DFT results

We ran DFT (PBEsol) on PtPdTe4 (#10) and found that its average distance from Te to its 3 nearest neighbors is 2.696 Å.